Simulation summary

1. Tl2SiF6 (Fm-3m), -3% biaxial strain in the (111) plane: PET-OMAD-S (machine-learned potential) E_strained − E_unstrained 2.843 meV per atom, direction-averaged in-plane stress σ_ip (positive for tension) -0.936 GPa
2. Cu₃In₂AlO₆ (C2/m), +2% strain along the [100] axis, no transverse cell relaxation: CHGNet 0.3.0 (machine-learned potential) E_strained − E_unstrained 4.830 meV per atom, tension-positive uniaxial stress 5.835 GPa
3. Cu₂In₂Se₃S (C2), +1.6% strain along the [010] axis, no transverse cell relaxation: PBE E_strained − E_unstrained 0.770 meV per atom
4. FePtPdNi (Pmmm), -1.5% biaxial strain in the (010) plane: EAM (force field) E_strained − E_unstrained 3.439 meV per atom, direction-averaged in-plane stress σ_ip (positive for tension) -2.931 GPa
5. Y₂Re₄SiGeC₂ (Amm2), under biaxial strain of -2.4% in the (001) plane: MACE-MPA-0 (machine-learned potential) E_strained − E_unstrained 14.03 meV per atom, direction-averaged in-plane stress σ_ip (positive for tension) -5.945 GPa
6. ordered Ge₀.₈₁₂₅Si₀.₁₈₇₅ (Cm), under uniaxial strain of -0.5% in the [010] direction: PBE E_strained − E_unstrained 0.234 meV per atom, tension-positive uniaxial stress -0.619 GPa
7. cubic perovskite BaZrO₃, under biaxial strain of +1% in the (111) plane: PBEsol E_strained − E_unstrained 2.809 meV per atom, direction-averaged in-plane stress σ_ip (positive for tension) 3.010 GPa
8. CdI2-type NiO₂, under biaxial strain of -1% in the (0001) plane: LDA E_strained − E_unstrained 2.736 meV per atom, direction-averaged in-plane stress σ_ip (positive for tension) -4.866 GPa
9. Sc₃GaAlN₅ (I4mm), under biaxial strain of +0.75% in the (001) plane: PBEsol E_strained − E_unstrained 1.379 meV per atom, direction-averaged in-plane stress σ_ip (positive for tension) 2.979 GPa
10. Pb7Bi4Se13 (C2/m), -1% uniaxial strain along [100]: PET-OMAD-S (machine-learned potential) E_strained − E_unstrained 0.300 meV per atom, tension-positive uniaxial stress -0.333 GPa
11. β-Sn (I41/amd), +1% biaxial strain in the (110) plane, other dimensions held: GFN1-xTB (tight binding) E_strained − E_unstrained 3.325 meV per atom, direction-averaged in-plane stress σ_ip (positive for tension) 2.360 GPa
12. NbWS₃Te (Pm), +1% equibiaxial strain in (001), other strain components zero: PBE+D3(BJ) E_strained − E_unstrained 2.096 meV per atom, direction-averaged in-plane stress σ_ip (positive for tension) 2.075 GPa
13. NiAl₂ (P2₁/m), shear strain of +2.25% between the [100] and [010] directions: PET-OMat-S (machine-learned potential) E_strained − E_unstrained 0.626 meV per atom, shear stress 0.661 GPa
14. Si₃Ge₂C₃ (Cmm2), +1.5% equibiaxial strain in (001), other strain components zero: PET-MAD-S 1.6 (machine-learned potential) E_strained − E_unstrained 6.465 meV per atom, direction-averaged in-plane stress σ_ip (positive for tension) 4.973 GPa
15. Ti₂NbTaSi₄ (Pmmm), under biaxial strain of -1.6% in the (010) plane: PET-OMAD-S (machine-learned potential) E_strained − E_unstrained 8.826 meV per atom, direction-averaged in-plane stress σ_ip (positive for tension) -6.128 GPa
16. ordered Sn₀.₅Ge₀.₂₅Si₀.₂₅ (Pmm2), under biaxial strain of -0.5% in the (001) plane: GFN1-xTB (tight binding) E_strained − E_unstrained 0.362 meV per atom, direction-averaged in-plane stress σ_ip (positive for tension) -0.379 GPa
17. In2GeSiO7 (Cm), +1.6% biaxial strain in the (100) plane: SevenNet-0 (machine-learned potential) E_strained − E_unstrained 3.736 meV per atom, direction-averaged in-plane stress σ_ip (positive for tension) 2.853 GPa
18. CoCuAl₂ (P4/mmm), under uniaxial strain of +1.5% in the [100] direction: SevenNet-0 (machine-learned potential) E_strained − E_unstrained 0.608 meV per atom, tension-positive uniaxial stress 1.003 GPa
19. RuFe2Pt (P4/mmm), +1.6% uniaxial strain along [110]: PET-OMat-S (machine-learned potential) E_strained − E_unstrained 2.040 meV per atom, tension-positive uniaxial stress 3.054 GPa
20. calcite-type AlBO₃ (R-3c), +3% equibiaxial strain in (0001), other strain components zero: PBEsol E_strained − E_unstrained 25.92 meV per atom, direction-averaged in-plane stress σ_ip (positive for tension) 16.94 GPa
21. ordered Sn₀.₂Si₀.₃Ge₀.₅ (I-4m2), +3% equibiaxial strain in (100), other strain components zero: GFN1-xTB (tight binding) E_strained − E_unstrained 20.64 meV per atom, direction-averaged in-plane stress σ_ip (positive for tension) 3.993 GPa
22. Mg₂CdO₃ (C2/m), under biaxial strain of +0.75% in the (100) plane: PBEsol E_strained − E_unstrained 0.860 meV per atom, direction-averaged in-plane stress σ_ip (positive for tension) 1.895 GPa
23. CdHgSSe (P3m1), +1.6% strain along the [0001] axis, no transverse cell relaxation: PBEsol E_strained − E_unstrained 1.657 meV per atom, tension-positive uniaxial stress 1.393 GPa
24. beta-Ge₃N₄, +2% equibiaxial strain in (0001), other strain components zero: r²SCAN+D3(BJ) E_strained − E_unstrained 14.38 meV per atom, direction-averaged in-plane stress σ_ip (positive for tension) 9.052 GPa
25. Ga₃B₃N₅As (Cm), under uniaxial strain of +0.8% in the [100] direction: SevenNet-l3i5+D3(BJ) (machine-learned potential) E_strained − E_unstrained 0.185 meV per atom, tension-positive uniaxial stress 0.662 GPa
26. zinc-blende AlAs, under biaxial strain of -4.5% in the (001) plane: CHGNet 0.3.0+D3(BJ) (machine-learned potential) E_strained − E_unstrained 2.315 meV per atom, direction-averaged in-plane stress σ_ip (positive for tension) -0.864 GPa
27. Cd₃Hg₂S₂Te₃ (Cm), under biaxial strain of +3% in the (001) plane: LDA E_strained − E_unstrained 7.575 meV per atom, direction-averaged in-plane stress σ_ip (positive for tension) 1.359 GPa
28. TiTaRu₂ (P4/mmm), +1% strain along the [001] axis, no transverse cell relaxation: SevenNet-l3i5 (machine-learned potential) E_strained − E_unstrained 1.395 meV per atom, tension-positive uniaxial stress 2.878 GPa
29. GeSi₄C₇ (P-6), shear strain of +1.5% between the [11-20] and [1-100] directions: GFN1-xTB (tight binding) E_strained − E_unstrained 1.249 meV per atom, shear stress 1.801 GPa
30. Ba2TiSnO6 (P4/mmm), +3% uniaxial strain along [100], other dimensions held: rigid-ion Morse (force field) E_strained − E_unstrained 10.47 meV per atom, tension-positive uniaxial stress 8.050 GPa
31. Ta₄Nb₂N₃ (Cm), under biaxial strain of +1% in the (001) plane: PET-OMat-S (machine-learned potential) E_strained − E_unstrained 2.992 meV per atom, direction-averaged in-plane stress σ_ip (positive for tension) 3.520 GPa
32. In₃GaSe₃S, sheet, -1.2% equibiaxial in-plane strain: PBE E_strained − E_unstrained 2.728 meV per atom, mean normal membrane stress (tension positive) -0.900 N/m